Relaxed structures from a DFT study of Zn substituting for Cu at the (112)[1-10] symmetric tilt grain boundary in θ-CuAl2

They can include metastable forms and reference structures, such as a clean host or a free molecule. Learned potentials proposed many of the starting structures, and made any amorphous part.

A periodic cell (Al92Cu45Zn), relaxed in r2SCAN with the first 26 atoms held:
138
Lattice="8.4873 4.8752 0 0 9.7504 0 0 0 24.1337" pbc="T T T"
Cu 2.206 10.492 0.028
Al 5.259 6.214 0.235
Cu 5.397 8.657 0.212
Al 5.373 11.349 0.301
Al 1.018 3.475 0.866
Al 1.043 8.431 1.056
Cu 7.33 7.245 1.544
Cu 3.241 7.186 1.645
Cu 7.439 12.091 1.563
Cu 3.236 2.311 1.651
Al 3.938 4.649 1.85
Al 6.684 4.675 1.794
Al 3.839 9.618 1.832
Al 6.823 9.653 1.849
Cu 1.075 7.252 22.241
Cu 5.279 7.357 22.188
Al 4.603 9.841 22.171
Cu 5.276 12.266 22.185
Cu 1.073 2.346 22.286
Al 7.438 8.477 22.813
Al 7.352 13.242 23.09
Al 3.236 3.047 23.456
Al 3.141 7.976 23.458
Al 8.261 5.855 23.911
Al 8.46 10.733 23.936
Cu 2.489 5.522 24.067
Al 1.084 1.108 2.406
Al 1.127 5.88 2.392
Al 5.321 7.293 3.085
Al 5.343 12.125 3.074
Cu 7.448 6.038 3.74
Al 2.417 3.534 3.82
Cu 3.227 6.003 3.813
Al 2.436 8.404 3.822
Al 8.248 8.425 3.782
Cu 3.216 10.893 3.831
Cu 7.487 10.926 3.795
Al 8.252 13.325 3.767
Al 5.346 4.731 4.457
Al 5.346 9.609 4.46
Al 1.089 1.22 5.214
Al 1.11 6.09 5.218
Cu 7.467 4.84 5.84
Al 3.992 2.376 5.892
Cu 3.224 4.806 5.901
Al 3.991 7.248 5.894
Al 6.703 7.272 5.858
Cu 3.222 9.688 5.898
Cu 7.463 9.708 5.862
Al 6.695 12.158 5.858
Al 1.092 3.56 6.516
Al 1.095 8.436 6.512
Al 5.35 4.912 7.287
Al 5.34 9.771 7.292
Al 8.255 6.123 7.93
Cu 7.469 8.498 7.944
Al 8.291 11.014 7.894
Cu 7.47 13.388 7.939
Cu 3.217 3.608 7.985
Al 2.461 6.067 7.982
Cu 3.219 8.477 7.98
Al 2.434 10.948 7.97
Al 5.349 7.233 8.641
Al 5.347 12.126 8.6
Al 1.079 3.666 9.301
Al 1.091 8.704 9.29
Al 6.727 9.902 9.779
Al 6.726 4.954 9.855
Al 3.898 9.713 10.009
Cu 3.2 2.358 10.113
Al 3.85 4.773 10.07
Cu 3.216 7.273 10.124
Cu 7.389 7.386 10.22
Cu 7.408 12.272 10.22
Al 1.043 6.14 10.627
Al 1.123 1.379 11.01
Al 5.315 6.529 11.423
Al 5.246 11.614 11.377
Al 0.261 8.753 11.835
Al 0.131 3.934 11.854
Zn 5.995 9.036 11.989
Cu 6.329 4.118 12.122
Cu 3.029 5.935 12.24
Al 3.184 8.389 12.32
Al 3.099 3.272 12.372
Al 7.508 11.188 12.917
Al 7.462 6.21 13.108
Cu 1.168 7.39 13.644
Cu 1.048 2.557 13.652
Cu 5.256 7.458 13.721
Cu 5.252 12.305 13.714
Al 4.642 5.016 13.883
Al 1.765 9.966 13.862
Al 1.71 4.991 13.977
Al 4.473 9.993 13.961
Al 7.39 8.76 14.487
Al 7.405 13.532 14.484
Al 3.144 2.515 15.156
Al 3.173 7.348 15.185
Cu 1.034 8.601 15.824
Al 0.224 1.311 15.853
Cu 1.003 3.7 15.889
Cu 5.27 3.739 15.896
Al 0.237 6.213 15.872
Al 6.041 6.224 15.895
Cu 5.267 8.636 15.888
Al 6.069 11.097 15.889
Al 3.145 5.022 16.545
Al 3.137 9.905 16.545
Al 7.374 8.538 17.307
Al 7.39 13.409 17.295
Cu 1.023 4.918 17.946
Al 1.783 7.357 17.942
Cu 1.015 9.79 17.922
Al 1.794 2.472 17.952
Cu 5.26 4.939 17.973
Al 4.494 7.385 17.969
Cu 5.262 9.828 17.981
Al 4.495 12.256 17.971
Al 7.385 6.192 18.595
Al 7.39 11.067 18.603
Al 3.142 4.852 19.38
Al 3.135 9.731 19.363
Cu 1.007 1.235 20.019
Al 0.205 3.613 19.999
Cu 1.008 6.116 20.02
Al 0.22 8.5 20.003
Al 6.042 3.684 20.056
Cu 5.261 6.152 20.054
Al 6.031 8.567 20.069
Cu 5.263 11.014 20.073
Al 3.129 2.502 20.694
Al 3.134 7.393 20.687
Al 7.384 5.94 21.379
Al 7.396 10.926 21.404
Al 1.727 4.747 21.914
Al 1.757 9.656 21.926
Al 4.543 4.927 22.079

A periodic cell (Al92Cu45Zn), relaxed in r2SCAN with the first 26 atoms held:
138
Lattice="8.4873 4.8752 0 0 9.7504 0 0 0 24.1337" pbc="T T T"
Cu 2.206 10.492 0.028
Al 5.259 6.214 0.235
Cu 5.397 8.657 0.212
Al 5.373 11.349 0.301
Al 1.018 3.475 0.866
Al 1.043 8.431 1.056
Cu 7.33 7.245 1.544
Cu 3.241 7.186 1.645
Cu 7.439 12.091 1.563
Cu 3.236 2.311 1.651
Al 3.938 4.649 1.85
Al 6.684 4.675 1.794
Al 3.839 9.618 1.832
Al 6.823 9.653 1.849
Cu 1.075 7.252 22.241
Cu 5.279 7.357 22.188
Al 4.603 9.841 22.171
Cu 5.276 12.266 22.185
Cu 1.073 2.346 22.286
Al 7.438 8.477 22.813
Al 7.352 13.242 23.09
Al 3.236 3.047 23.456
Al 3.141 7.976 23.458
Al 8.261 5.855 23.911
Al 8.46 10.733 23.936
Cu 2.489 5.522 24.067
Al 1.083 1.108 2.405
Al 1.126 5.88 2.393
Al 5.32 7.292 3.086
Al 5.343 12.124 3.074
Cu 7.448 6.038 3.738
Al 2.417 3.533 3.821
Cu 3.224 6.002 3.814
Al 2.432 8.404 3.821
Al 8.247 8.425 3.784
Cu 3.215 10.893 3.831
Cu 7.484 10.925 3.797
Al 8.25 13.324 3.767
Al 5.342 4.73 4.452
Al 5.345 9.61 4.463
Al 1.087 1.22 5.212
Al 1.106 6.09 5.22
Cu 7.462 4.837 5.837
Al 3.989 2.376 5.897
Cu 3.215 4.803 5.904
Al 3.987 7.245 5.89
Al 6.701 7.274 5.854
Cu 3.222 9.689 5.895
Cu 7.46 9.71 5.865
Al 6.69 12.155 5.861
Al 1.09 3.562 6.525
Al 1.088 8.434 6.509
Al 5.339 4.897 7.268
Al 5.341 9.784 7.302
Al 8.275 6.128 7.902
Cu 7.467 8.504 7.945
Al 8.258 11.008 7.924
Cu 7.466 13.382 7.937
Cu 3.215 3.611 7.999
Al 2.431 6.065 7.983
Cu 3.206 8.471 7.965
Al 2.443 10.95 7.971
Al 5.335 7.241 8.597
Al 5.344 12.12 8.642
Al 1.079 3.676 9.319
Al 1.08 8.703 9.291
Al 6.666 5.005 9.764
Al 6.75 9.861 9.849
Al 3.916 9.684 9.974
Cu 3.21 2.352 10.121
Al 3.835 4.805 10.084
Cu 3.182 7.28 10.116
Cu 7.407 7.36 10.184
Cu 7.379 12.294 10.238
Al 1.025 6.142 10.689
Al 1.133 1.389 11.039
Al 5.319 6.691 11.376
Al 5.208 11.454 11.425
Al 0.255 8.772 11.838
Al 0.06 3.899 11.859
Zn 6.167 4.113 12.041
Cu 6.057 9.082 12.045
Cu 3.061 5.973 12.257
Al 3.235 8.423 12.309
Al 3.106 3.286 12.365
Al 7.486 11.15 12.952
Al 7.458 6.225 13.112
Cu 1.06 2.546 13.641
Cu 1.156 7.406 13.63
Cu 5.248 7.426 13.72
Cu 5.251 12.344 13.72
Al 1.637 4.993 13.912
Al 1.816 9.965 13.873
Al 4.562 9.982 13.93
Al 4.525 5.041 13.988
Al 7.362 8.746 14.468
Al 7.42 13.533 14.499
Al 3.143 2.514 15.155
Al 3.168 7.353 15.179
Al 0.244 1.31 15.846
Cu 1.05 8.6 15.826
Cu 0.998 3.709 15.869
Cu 5.28 3.738 15.91
Al 0.241 6.213 15.865
Al 6.065 6.225 15.898
Cu 5.266 8.631 15.891
Al 6.072 11.101 15.905
Al 3.137 5.022 16.548
Al 3.148 9.909 16.54
Al 7.378 8.538 17.298
Al 7.401 13.41 17.303
Al 1.791 2.475 17.942
Cu 1.022 4.919 17.938
Al 1.787 7.357 17.943
Cu 1.022 9.791 17.923
Cu 5.263 4.942 17.976
Al 4.499 7.384 17.973
Cu 5.265 9.825 17.984
Al 4.49 12.256 17.975
Al 7.39 6.194 18.594
Al 7.392 11.066 18.605
Al 3.143 4.852 19.379
Al 3.137 9.731 19.364
Cu 1.01 1.237 20.018
Al 0.208 3.615 19.995
Cu 1.011 6.114 20.018
Al 0.222 8.5 20.003
Al 6.044 3.683 20.058
Cu 5.265 6.152 20.056
Al 6.034 8.568 20.071
Cu 5.264 11.015 20.074
Al 3.13 2.503 20.694
Al 3.135 7.392 20.687
Al 7.387 5.939 21.379
Al 7.398 10.927 21.403
Al 1.728 4.747 21.913
Al 1.758 9.657 21.925
Al 4.545 4.927 22.08

A periodic cell (Al92Cu45Zn), relaxed in r2SCAN with the first 26 atoms held:
138
Lattice="8.4873 4.8752 0 0 9.7504 0 0 0 24.1337" pbc="T T T"
Cu 2.206 10.492 0.028
Al 5.259 6.214 0.235
Cu 5.397 8.657 0.212
Al 5.373 11.349 0.301
Al 1.018 3.475 0.866
Al 1.043 8.431 1.056
Cu 7.33 7.245 1.544
Cu 3.241 7.186 1.645
Cu 7.439 12.091 1.563
Cu 3.236 2.311 1.651
Al 3.938 4.649 1.85
Al 6.684 4.675 1.794
Al 3.839 9.618 1.832
Al 6.823 9.653 1.849
Cu 1.075 7.252 22.241
Cu 5.279 7.357 22.188
Al 4.603 9.841 22.171
Cu 5.276 12.266 22.185
Cu 1.073 2.346 22.286
Al 7.438 8.477 22.813
Al 7.352 13.242 23.09
Al 3.236 3.047 23.456
Al 3.141 7.976 23.458
Al 8.261 5.855 23.911
Al 8.46 10.733 23.936
Cu 2.489 5.522 24.067
Al 1.083 1.108 2.405
Al 1.126 5.88 2.393
Al 5.32 7.294 3.086
Al 5.343 12.127 3.074
Cu 7.447 6.04 3.74
Al 2.416 3.534 3.821
Cu 3.225 6.004 3.814
Al 2.433 8.405 3.822
Al 8.247 8.426 3.785
Cu 3.216 10.895 3.83
Cu 7.485 10.927 3.797
Al 8.251 13.326 3.768
Al 5.343 4.732 4.457
Al 5.345 9.611 4.462
Al 1.087 1.222 5.213
Al 1.107 6.092 5.219
Cu 7.463 4.843 5.84
Al 3.991 2.377 5.895
Cu 3.218 4.807 5.902
Al 3.99 7.249 5.891
Al 6.703 7.275 5.86
Cu 3.221 9.691 5.895
Cu 7.461 9.712 5.865
Al 6.693 12.162 5.861
Al 1.089 3.563 6.523
Al 1.09 8.438 6.511
Al 5.344 4.907 7.282
Al 5.342 9.775 7.3
Al 8.252 6.128 7.929
Cu 7.467 8.506 7.946
Al 8.265 11.015 7.914
Cu 7.467 13.395 7.941
Cu 3.215 3.615 7.99
Al 2.443 6.067 7.982
Cu 3.213 8.475 7.968
Al 2.432 10.952 7.966
Al 5.344 7.233 8.621
Al 5.345 12.124 8.612
Al 1.075 3.67 9.313
Al 1.091 8.718 9.288
Al 6.691 4.973 9.838
Al 6.751 9.88 9.836
Al 3.948 9.705 9.967
Cu 3.202 2.358 10.105
Al 3.858 4.792 10.081
Cu 3.193 7.283 10.115
Cu 7.394 7.377 10.203
Cu 7.391 12.288 10.221
Al 1.029 6.137 10.617
Al 1.131 1.41 11.018
Al 5.319 6.626 11.404
Al 5.221 11.571 11.384
Al 0.221 8.814 11.805
Al 0.061 3.938 11.867
Cu 6.011 9.084 11.992
Cu 6.287 4.13 12.095
Cu 3.032 5.96 12.242
Al 3.31 8.436 12.286
Al 3.109 3.274 12.356
Al 7.422 11.174 12.872
Al 7.454 6.225 13.075
Cu 1.047 2.551 13.633
Zn 1.196 7.358 13.593
Cu 5.266 7.455 13.728
Cu 5.246 12.333 13.714
Al 1.851 9.996 13.841
Al 4.64 5.034 13.883
Al 4.59 9.988 13.925
Al 1.748 4.931 13.988
Al 7.378 8.775 14.458
Al 7.37 13.567 14.48
Al 3.148 2.507 15.15
Al 3.23 7.343 15.252
Al 0.24 1.288 15.825
Cu 1.047 8.581 15.78
Cu 0.991 3.683 15.888
Cu 5.261 3.745 15.902
Al 0.232 6.181 15.898
Al 6.058 6.224 15.898
Cu 5.289 8.645 15.896
Al 6.072 11.115 15.901
Al 3.145 9.906 16.531
Al 3.138 5.002 16.555
Al 7.378 8.531 17.309
Al 7.397 13.403 17.283
Al 1.791 2.457 17.948
Al 1.786 7.35 17.933
Cu 1.018 9.777 17.905
Cu 1.026 4.904 17.953
Cu 5.261 4.938 17.976
Al 4.501 7.388 17.977
Cu 5.266 9.83 17.984
Al 4.489 12.257 17.976
Al 7.391 6.182 18.59
Al 7.393 11.066 18.606
Al 3.144 4.848 19.387
Al 3.134 9.728 19.357
Cu 1.008 1.225 20.014
Al 0.208 3.605 20.003
Cu 1.012 6.114 20.021
Al 0.223 8.497 19.995
Al 6.045 3.682 20.057
Cu 5.265 6.151 20.054
Al 6.035 8.567 20.072
Cu 5.266 11.014 20.074
Al 3.129 2.495 20.694
Al 3.136 7.392 20.688
Al 7.387 5.939 21.377
Al 7.399 10.926 21.404
Al 1.728 4.746 21.915
Al 1.757 9.655 21.924
Al 4.546 4.927 22.079

A periodic cell (Al92Cu45Zn), relaxed in r2SCAN with the first 26 atoms held:
138
Lattice="8.4873 4.8752 0 0 9.7504 0 0 0 24.1337" pbc="T T T"
Cu 2.206 10.492 0.028
Al 5.259 6.214 0.235
Cu 5.397 8.657 0.212
Al 5.373 11.349 0.301
Al 1.018 3.475 0.866
Al 1.043 8.431 1.056
Cu 7.33 7.245 1.544
Cu 3.241 7.186 1.645
Cu 7.439 12.091 1.563
Cu 3.236 2.311 1.651
Al 3.938 4.649 1.85
Al 6.684 4.675 1.794
Al 3.839 9.618 1.832
Al 6.823 9.653 1.849
Cu 1.075 7.252 22.241
Cu 5.279 7.357 22.188
Al 4.603 9.841 22.171
Cu 5.276 12.266 22.185
Cu 1.073 2.346 22.286
Al 7.438 8.477 22.813
Al 7.352 13.242 23.09
Al 3.236 3.047 23.456
Al 3.141 7.976 23.458
Al 8.261 5.855 23.911
Al 8.46 10.733 23.936
Cu 2.489 5.522 24.067
Al 1.085 1.109 2.405
Al 1.128 5.879 2.394
Al 5.321 7.293 3.084
Al 5.345 12.118 3.074
Cu 7.449 6.037 3.736
Al 2.417 3.532 3.82
Cu 3.228 6.003 3.815
Al 2.437 8.404 3.824
Al 8.247 8.422 3.785
Cu 3.216 10.891 3.833
Cu 7.488 10.916 3.799
Al 8.255 13.316 3.762
Al 5.343 4.726 4.443
Al 5.35 9.607 4.469
Al 1.091 1.217 5.211
Al 1.109 6.084 5.219
Cu 7.465 4.824 5.823
Al 3.996 2.374 5.893
Cu 3.219 4.802 5.901
Al 3.991 7.249 5.891
Al 6.704 7.268 5.862
Cu 3.228 9.69 5.901
Cu 7.467 9.696 5.875
Al 6.695 12.143 5.857
Al 1.092 3.554 6.532
Al 1.101 8.431 6.513
Al 5.352 4.886 7.254
Al 5.352 9.768 7.312
Al 8.27 6.087 7.876
Al 8.285 11.004 7.908
Cu 7.479 13.376 7.927
Cu 3.227 3.611 7.989
Al 2.45 6.074 7.983
Cu 3.209 8.489 7.984
Cu 7.475 8.485 7.979
Al 2.448 10.954 7.981
Al 5.302 7.209 8.583
Al 5.352 12.122 8.616
Al 1.121 3.704 9.328
Al 1.089 8.751 9.307
Al 6.601 4.914 9.793
Al 6.755 9.928 9.839
Al 3.961 9.708 10.013
Cu 3.224 2.365 10.12
Al 3.817 4.804 10.088
Cu 3.204 7.292 10.123
Zn 7.426 7.331 10.21
Cu 7.415 12.31 10.223
Al 1.034 6.168 10.666
Al 1.24 1.409 11.174
Al 5.3 6.601 11.436
Al 5.258 11.607 11.401
Al 0.241 8.796 11.846
Al 0.087 3.967 11.895
Cu 6.023 9.105 11.992
Cu 6.309 4.168 12.113
Cu 3.026 5.967 12.256
Al 3.235 8.418 12.315
Al 3.129 3.306 12.377
Al 7.477 11.187 12.933
Al 7.443 6.215 13.179
Cu 1.062 2.555 13.642
Cu 1.164 7.401 13.625
Cu 5.268 7.477 13.728
Cu 5.253 12.348 13.721
Al 4.636 5.049 13.902
Al 1.828 9.966 13.889
Al 4.572 9.999 13.911
Al 1.703 5 13.975
Al 7.37 8.786 14.467
Al 7.411 13.526 14.485
Al 3.153 2.519 15.159
Al 3.177 7.357 15.171
Al 0.236 1.311 15.849
Cu 1.042 8.601 15.822
Cu 0.998 3.704 15.878
Cu 5.27 3.756 15.904
Al 0.233 6.219 15.867
Al 6.05 6.242 15.904
Cu 5.266 8.65 15.894
Al 6.063 11.116 15.9
Al 3.142 5.033 16.543
Al 3.144 9.91 16.539
Al 7.375 8.544 17.3
Al 7.394 13.417 17.294
Al 1.792 2.476 17.947
Cu 1.021 4.922 17.941
Al 1.784 7.358 17.939
Cu 1.018 9.793 17.921
Cu 5.261 4.949 17.976
Al 4.494 7.394 17.973
Cu 5.264 9.835 17.985
Al 4.491 12.265 17.973
Al 7.388 6.198 18.595
Al 7.391 11.072 18.604
Al 3.14 4.855 19.379
Al 3.135 9.734 19.364
Cu 1.007 1.238 20.017
Al 0.206 3.616 19.996
Cu 1.009 6.118 20.019
Al 0.22 8.502 20.001
Al 6.042 3.687 20.057
Cu 5.263 6.156 20.055
Al 6.032 8.571 20.07
Cu 5.263 11.019 20.074
Al 3.128 2.505 20.693
Al 3.134 7.395 20.687
Al 7.386 5.939 21.38
Al 7.397 10.925 21.404
Al 1.727 4.748 21.913
Al 1.757 9.657 21.924
Al 4.542 4.928 22.078

A periodic cell (Al92Cu45Zn), relaxed in r2SCAN with the first 26 atoms held:
138
Lattice="8.4873 4.8752 0 0 9.7504 0 0 0 24.1337" pbc="T T T"
Cu 2.206 10.492 0.028
Al 5.259 6.214 0.235
Cu 5.397 8.657 0.212
Al 5.373 11.349 0.301
Al 1.018 3.475 0.866
Al 1.043 8.431 1.056
Cu 7.33 7.245 1.544
Cu 3.241 7.186 1.645
Cu 7.439 12.091 1.563
Cu 3.236 2.311 1.651
Al 3.938 4.649 1.85
Al 6.684 4.675 1.794
Al 3.839 9.618 1.832
Al 6.823 9.653 1.849
Cu 1.075 7.252 22.241
Cu 5.279 7.357 22.188
Al 4.603 9.841 22.171
Cu 5.276 12.266 22.185
Cu 1.073 2.346 22.286
Al 7.438 8.477 22.813
Al 7.352 13.242 23.09
Al 3.236 3.047 23.456
Al 3.141 7.976 23.458
Al 8.261 5.855 23.911
Al 8.46 10.733 23.936
Cu 2.489 5.522 24.067
Al 1.086 1.108 2.407
Al 1.129 5.881 2.393
Al 5.322 7.288 3.085
Al 5.344 12.128 3.073
Cu 7.452 6.033 3.741
Al 2.421 3.537 3.826
Cu 3.227 6.003 3.815
Al 2.436 8.405 3.823
Al 8.252 8.421 3.778
Cu 3.22 10.896 3.833
Cu 7.487 10.929 3.793
Al 8.253 13.325 3.769
Al 5.349 4.731 4.462
Al 5.346 9.607 4.454
Al 1.091 1.22 5.215
Al 1.111 6.094 5.218
Cu 7.472 4.834 5.85
Cu 7.466 9.702 5.847
Al 3.994 2.384 5.895
Cu 3.228 4.813 5.91
Al 3.994 7.25 5.894
Al 6.706 7.268 5.852
Cu 3.222 9.691 5.898
Al 6.7 12.156 5.868
Al 1.104 3.566 6.527
Al 1.096 8.432 6.527
Al 5.356 4.908 7.291
Al 5.35 9.765 7.279
Al 8.282 6.128 7.913
Cu 7.489 8.506 7.932
Al 8.288 10.985 7.883
Cu 3.213 3.636 8.008
Al 2.451 6.077 8.004
Cu 3.223 8.481 7.976
Al 2.449 10.967 7.974
Cu 7.477 13.382 7.966
Al 5.35 7.249 8.61
Al 5.303 12.104 8.579
Al 1.086 3.765 9.345
Al 1.13 8.746 9.319
Al 6.703 5.038 9.827
Al 6.691 9.834 9.804
Al 3.917 9.715 9.995
Cu 3.211 2.382 10.123
Al 3.894 4.811 10.112
Cu 3.208 7.282 10.126
Cu 7.43 7.394 10.167
Zn 7.396 12.282 10.219
Al 1.096 6.181 10.889
Al 1.138 1.428 11.036
Al 5.356 6.706 11.387
Al 5.215 11.541 11.433
Al 0.012 3.923 11.874
Al 0.243 8.832 11.868
Cu 6.014 9.14 12.03
Cu 6.274 4.15 12.071
Cu 3.147 6.01 12.326
Al 3.232 8.452 12.3
Al 3.124 3.309 12.373
Al 7.442 6.215 13.117
Al 7.444 11.123 13.081
Cu 1.052 2.554 13.627
Cu 1.153 7.393 13.598
Cu 5.238 7.451 13.714
Cu 5.253 12.338 13.73
Al 1.67 4.989 13.914
Al 4.668 5.017 13.921
Al 1.815 9.975 13.879
Al 4.549 9.991 13.944
Al 7.358 8.711 14.486
Al 7.396 13.552 14.48
Al 3.143 2.514 15.154
Al 3.162 7.338 15.156
Al 0.235 1.311 15.842
Cu 1.036 8.595 15.808
Cu 1.004 3.707 15.868
Cu 5.269 3.742 15.918
Al 0.244 6.207 15.855
Al 6.052 6.232 15.911
Cu 5.253 8.627 15.896
Al 6.07 11.102 15.906
Al 3.139 5.025 16.541
Al 3.138 9.901 16.535
Al 7.374 8.539 17.3
Al 7.396 13.408 17.292
Al 1.788 2.471 17.939
Cu 1.019 4.917 17.937
Al 1.779 7.355 17.932
Cu 1.016 9.788 17.915
Cu 5.26 4.941 17.983
Al 4.487 7.384 17.976
Cu 5.26 9.825 17.983
Al 4.487 12.257 17.978
Al 7.388 6.192 18.595
Al 7.389 11.066 18.602
Al 3.138 4.853 19.377
Al 3.132 9.729 19.362
Cu 1.008 1.235 20.015
Al 0.207 3.613 19.995
Cu 1.008 6.114 20.016
Al 0.221 8.499 19.999
Al 6.043 3.682 20.059
Cu 5.263 6.152 20.057
Al 6.032 8.567 20.069
Cu 5.262 11.014 20.073
Al 3.129 2.502 20.693
Al 3.132 7.392 20.687
Al 7.387 5.938 21.38
Al 7.397 10.926 21.403
Al 1.727 4.748 21.912
Al 1.758 9.656 21.923
Al 4.543 4.927 22.08

A periodic cell (Al92Cu45Zn), relaxed in r2SCAN with the first 26 atoms held:
138
Lattice="8.4873 4.8752 0 0 9.7504 0 0 0 24.1337" pbc="T T T"
Cu 2.206 10.492 0.028
Al 5.259 6.214 0.235
Cu 5.397 8.657 0.212
Al 5.373 11.349 0.301
Al 1.018 3.475 0.866
Al 1.043 8.431 1.056
Cu 7.33 7.245 1.544
Cu 3.241 7.186 1.645
Cu 7.439 12.091 1.563
Cu 3.236 2.311 1.651
Al 3.938 4.649 1.85
Al 6.684 4.675 1.794
Al 3.839 9.618 1.832
Al 6.823 9.653 1.849
Cu 1.075 7.252 22.241
Cu 5.279 7.357 22.188
Al 4.603 9.841 22.171
Cu 5.276 12.266 22.185
Cu 1.073 2.346 22.286
Al 7.438 8.477 22.813
Al 7.352 13.242 23.09
Al 3.236 3.047 23.456
Al 3.141 7.976 23.458
Al 8.261 5.855 23.911
Al 8.46 10.733 23.936
Cu 2.489 5.522 24.067
Al 1.086 1.108 2.406
Al 1.13 5.881 2.392
Al 5.322 7.294 3.084
Al 5.343 12.122 3.073
Cu 7.45 6.04 3.739
Al 2.419 3.529 3.821
Cu 3.23 6.002 3.812
Al 2.437 8.403 3.827
Al 8.249 8.426 3.782
Cu 3.218 10.888 3.834
Cu 7.488 10.926 3.794
Al 8.254 13.326 3.764
Al 5.349 4.729 4.451
Al 5.344 9.61 4.467
Al 1.092 1.221 5.215
Al 1.112 6.088 5.214
Cu 7.468 4.842 5.836
Al 6.701 7.281 5.849
Al 3.993 2.367 5.9
Cu 3.229 4.792 5.892
Al 3.989 7.246 5.901
Cu 3.221 9.685 5.909
Cu 7.464 9.714 5.86
Al 6.693 12.158 5.854
Al 1.096 3.565 6.531
Al 1.097 8.429 6.516
Al 5.345 4.896 7.279
Al 5.341 9.777 7.308
Al 2.428 6.033 7.934
Al 8.262 6.14 7.906
Cu 7.486 8.527 7.941
Al 8.272 11.021 7.918
Cu 7.461 13.389 7.926
Cu 3.214 3.616 8.001
Cu 3.212 8.47 8.006
Al 2.44 10.952 7.983
Al 5.386 7.229 8.579
Al 5.346 12.125 8.616
Al 1.038 8.785 9.289
Al 1.081 3.748 9.357
Al 6.734 4.973 9.841
Al 6.758 9.895 9.843
Al 3.96 9.753 10.013
Cu 3.189 2.369 10.123
Al 3.935 4.745 10.101
Zn 3.153 7.262 10.115
Cu 7.403 7.378 10.143
Cu 7.41 12.299 10.204
Al 0.956 6.134 10.881
Al 1.116 1.418 11.052
Al 5.394 6.625 11.426
Al 5.258 11.638 11.39
Al 0.227 8.787 11.841
Al 8.41 8.738 11.901
Cu 5.889 9.138 11.964
Cu 6.289 4.164 12.108
Cu 3.1 5.982 12.268
Al 3.265 8.444 12.345
Al 3.104 3.285 12.374
Al 7.431 11.13 12.998
Al 7.437 6.178 13.214
Cu 1.039 2.543 13.632
Cu 1.157 7.388 13.596
Cu 5.246 7.46 13.725
Cu 5.243 12.341 13.724
Al 1.628 4.98 13.88
Al 4.627 5.025 13.92
Al 1.796 9.963 13.87
Al 4.542 10.01 13.955
Al 7.348 8.747 14.496
Al 7.399 13.5 14.491
Al 3.136 2.514 15.155
Al 3.162 7.34 15.174
Cu 1.036 8.59 15.811
Al 0.234 1.307 15.85
Cu 1.001 3.709 15.865
Cu 5.264 3.741 15.913
Al 0.248 6.204 15.852
Al 6.043 6.231 15.91
Cu 5.254 8.636 15.9
Al 6.073 11.106 15.912
Al 3.135 5.021 16.537
Al 3.135 9.904 16.539
Al 7.374 8.538 17.306
Al 7.392 13.407 17.295
Al 1.786 2.472 17.942
Cu 1.019 4.915 17.937
Al 1.777 7.353 17.933
Cu 1.013 9.787 17.916
Cu 5.257 4.942 17.98
Al 4.487 7.386 17.977
Cu 5.259 9.828 17.988
Al 4.486 12.258 17.98
Al 7.385 6.192 18.594
Al 7.389 11.067 18.604
Al 3.138 4.854 19.377
Al 3.131 9.73 19.363
Cu 1.006 1.235 20.015
Al 0.205 3.613 19.996
Cu 1.007 6.115 20.016
Al 0.22 8.499 20.001
Al 6.042 3.684 20.059
Cu 5.263 6.152 20.056
Al 6.031 8.567 20.071
Cu 5.262 11.015 20.075
Al 3.128 2.502 20.692
Al 3.132 7.392 20.688
Al 7.386 5.938 21.38
Al 7.397 10.926 21.404
Al 1.727 4.748 21.912
Al 1.758 9.656 21.923
Al 4.542 4.928 22.08
